Simulation summary

- amorphous SiO2 with 4.1 OH per nm², C atom (in a molecule with no bond to the surface; bonded to 3 H and C) of intact adsorbed EtSH, coverage 0.69 per nm²: r2SCAN ΔSCF on r2SCAN+rVV10 geometries (remark: its lab check passed, but had no case like this; one small patch, and a learned potential made the glass; the surface is metastable, as it has a lower form) core-level C 1s binding energy (from the vacuum level of the adsorbate-free surface, calibrated to one measured line) 290.09 eV